Calculated properties

optB86b-vdW predicts that ScCo2In in Fm-3m, No. 225 has an electronic DOS in a window of about ±0.2 eV centered on the Fermi energy of 0.451 states/eV per atom, an average vF of 2.778 10⁵ m/s, a modulus of rigidity (Hill average) of 78.59 GPa, a Young's modulus (Voigt–Reuss–Hill average) of 199.4 GPa, an elastic modulus C11 of 228.6 GPa and an elastic modulus C12 of 101.2 GPa.
HSE03+SOC gives YCuInGa4 in P4/mmm (remark: doubtful: differences from other cells or methods may come from unequal k-meshes, smearings or other settings) an electronic DOS in a window of about ±0.2 eV centered on the Fermi energy of 0.342 states/eV per atom.
DFT-r2SCAN gives ZrNi2 in Fd-3m an electronic DOS in a window of about ±0.2 eV centered on the Fermi energy of 0.942 states/eV per atom.
HSEsol gives In3GaBi4 in P-4m2, No. 115 an electronic DOS in a window of about ±0.2 eV centered on the Fermi energy of 0.030 states/eV per atom.
DFT-HSE06 gives Rh3Zn2Sb in P-3m1, No. 164 an electronic DOS in a window of about ±0.2 eV centered on the Fermi energy of 0.327 states/eV per atom, a modulus of rigidity (Hill average) of 65.53 GPa, a Young's modulus (Voigt–Reuss–Hill average) of 176.3 GPa, an elastic modulus C11 of 289.9 GPa, an elastic modulus C12 of 140.7 GPa and an elastic modulus C13 of 136.9 GPa.
EV93 predicts that Ni2AgCuIn2 in P3m1, No. 156 (ε_biax = -1% in the (11-20) plane) has an electronic DOS in a window of about ±0.2 eV centered on the Fermi energy of 0.471 states/eV per atom.
OFR2 predicts that CaAg2La in Fm-3m, No. 225 (lattice parameters set to CaMg2La values) has an electronic DOS in a window of about ±0.2 eV centered on the Fermi energy of 0.944 states/eV per atom and an average vF of 3.814 10⁵ m/s.
DFT-PBEsol predicts that PtIrGe2 in Pmc21 has an electronic DOS in a window of about ±0.2 eV centered on the Fermi energy of 0.158 states/eV per atom, a modulus of rigidity (Hill average) of 81.17 GPa, a Young's modulus (Voigt–Reuss–Hill average) of 212.3 GPa, a Poisson's ratio (Hill) of 0.308, a longitudinal wave speed cL in a polycrystal of 4.564 km s⁻¹ and a polycrystalline shear wave velocity of 2.404 km s⁻¹.
TPSS gives CaAg4P2 in Cmmm, No. 65 (5 GPa) an electronic DOS in a window of about ±0.2 eV centered on the Fermi energy of 0.246 states/eV per atom.
optB88-vdW gives ZrV3C4 in Pm-3m, No. 221 (lattice parameters set to ZrTa3C4 values) an electronic DOS in a window of about ±0.2 eV centered on the Fermi energy of 0.722 states/eV per atom.
DFT-PBEsol gives CaGe2Si2 in P63/mmc (remark: doubtful) an electronic DOS in a window of about ±0.2 eV centered on the Fermi energy of 0.298 states/eV per atom.
DFT-r2SCAN gives Nb5As2P3 in P-6m2, No. 187 an electronic DOS in a window of about ±0.2 eV centered on the Fermi energy of 0.210 states/eV per atom.
DFT-PBEsol gives YPb2 in Cmcm, No. 63 (ε_biax = -0.75% in the (100) plane) an electronic DOS in a window of about ±0.2 eV centered on the Fermi energy of 0.508 states/eV per atom, an E_strain of 0.985 meV/atom and a half-trace of the in-plane stress tensor (compression negative) of -0.686 GPa.
r2SCAN+SOC gives Mo2W5 in R-3m, No. 166 (lattice parameters set to Ti2W5 values) an electronic DOS in a window of about ±0.2 eV centered on the Fermi energy of 0.421 states/eV per atom.
DFT-HSE06 gives Pd2P in Fm-3m (on the lattice of Cu2P) an electronic DOS in a window of about ±0.2 eV centered on the Fermi energy of 0.474 states/eV per atom and an average vF of 8.068 10⁵ m/s.
HISS predicts that Ca2LaGaN in P4/mmm, No. 123 has an electronic DOS in a window of about ±0.2 eV centered on the Fermi energy of 0.720 states/eV per atom.
DFT (LDA) predicts that Hf2SiAs3 in P-4m2, No. 115 has an electronic DOS in a window of about ±0.2 eV centered on the Fermi energy of 0.309 states/eV per atom.
LDA (VWN) predicts that Zr3TaN in Pm-3m, No. 221 has an electronic DOS in a window of about ±0.2 eV centered on the Fermi energy of 0.620 states/eV per atom.
AM05 gives K3O4F in I4/mmm, No. 139 an electronic DOS in a window of about ±0.2 eV centered on the Fermi energy of 1.298 states/eV per atom.
DFT-PBEsol predicts that Zr2InN in P63/mmc, No. 194 (under biaxial strain of +1.5% in the (0001) plane, other dimensions fixed) has an electronic DOS in a window of about ±0.2 eV centered on the Fermi energy of 0.437 states/eV per atom, an E_strain of 7.485 meV/atom and a half-trace of the in-plane stress tensor (compression negative) of 4.506 GPa.
DFT (LDA) predicts that PtCu2Zn3 in P4/mmm, No. 123 (lattice parameters set to PtAu2Zn3 values) has an electronic DOS in a window of about ±0.2 eV centered on the Fermi energy of 0.292 states/eV per atom.
WC predicts that ScFe2In in Fm-3m, No. 225 has an electronic DOS in a window of about ±0.2 eV centered on the Fermi energy of 1.768 states/eV per atom, an average vF of 1.821 10⁵ m/s, a spin polarisation in the vicinity of the Fermi level of -58.45 % and a maximum local spin moment of 1.886 Bohr magnetons.
HSE12 predicts that TaCdAg in P4/nmm, No. 129 has an electronic DOS in a window of about ±0.2 eV centered on the Fermi energy of 0.465 states/eV per atom.
PBEsol+SOC gives Zr4RuRh in P4/mmm, No. 123 an electronic DOS in a window of about ±0.2 eV centered on the Fermi energy of 0.823 states/eV per atom.
DFT-r2SCAN gives Sr2Pd in I4/mcm an electronic DOS in a window of about ±0.2 eV centered on the Fermi energy of 0.458 states/eV per atom, an intraband plasma frequency ωp (isotropic average) of 2.497 eV, an in-plane Drude plasma frequency of 2.344 eV, a c-axis Drude plasma frequency of 2.777 eV, a direction-averaged ρλ of 36.12 10⁻¹⁶ Ω m² and an ab-plane ρ × λ of 44.33 10⁻¹⁶ Ω m².
LDA (VWN) predicts that Mn2CoSn in F-43m, No. 216 has an electronic DOS in a window of about ±0.2 eV centered on the Fermi energy of 1.465 states/eV per atom, an average vF of 1.969 10⁵ m/s, a spin polarisation in the vicinity of the Fermi level of -57.78 % and a maximum local spin moment of 3.125 Bohr magnetons.
optPBE-vdW gives Hf2N in Pnnm, No. 58 an electronic DOS in a window of about ±0.2 eV centered on the Fermi energy of 0.458 states/eV per atom and an E − E(P-3m1) of 1.01 meV/atom.
LAK gives Ca4Co in Pm-3m, No. 221 an electronic DOS in a window of about ±0.2 eV centered on the Fermi energy of 0.686 states/eV per atom.
DFT (LDA) predicts that Ge2SSe2Te in P3m1, No. 156 has an electronic DOS in a window of about ±0.2 eV centered on the Fermi energy of 0.418 states/eV per atom.
rMS-RPBEl predicts that α-WP2 (ε_biax = -1.5% in the (100) plane) has an electronic DOS in a window of about ±0.2 eV centered on the Fermi energy of 0.271 states/eV per atom, an E_strain of 8.777 meV/atom and a half-trace of the in-plane stress tensor (compression negative) of -6.403 GPa.
DFT (LDA) gives MoRh3Ga2 in P4/mmm, No. 123 an electronic DOS in a window of about ±0.2 eV centered on the Fermi energy of 0.504 states/eV per atom.
WC predicts that orthorhombic MoB (under biaxial strain of +3.6% in the (100) plane, other dimensions fixed) has an electronic DOS in a window of about ±0.2 eV centered on the Fermi energy of 0.508 states/eV per atom and an average vF of 5.385 10⁵ m/s.